* monoclinic NaSCN·2H$_2$O in C2/c: r2SCAN+rVV10 distance to the convex hull 89 meV/atom, cohesion energy 4.00 eV atom⁻¹, D$_{calc}$ 1.63 g/cm^3
* tetragonal BaAg$_4$Sb$_3$ in P4/mmm: r2SCAN+rVV10 Ba 5d PDOS at E$_F$ (states/eV/Ba atom) 0.21, Ag 4d PDOS at E$_F$ (states/eV/Ag atom) 0.081, Sb 5s PDOS at E$_F$ (states/eV/Sb atom) 0.022, Sb 5p PDOS at E$_F$ (states/eV/Sb atom) 0.52
* Sc4SiSe3 in P2/c: r2SCAN meta-GGA mean atoms-in-molecules (AIM) charge on Sc 1.61 e, mean atoms-in-molecules (AIM) charge on Si -2.04 e, mean atoms-in-molecules (AIM) charge on Se -1.46 e
* tetragonal Ra$_2$InO$_3$Br in P4/nmm: HSE06 hybrid DFT calculated minimum direct energy gap 3.31 eV, calculated E$_g$^SOC 2.85 eV, calculated minimum direct band gap with spin-orbit coupling 3.13 eV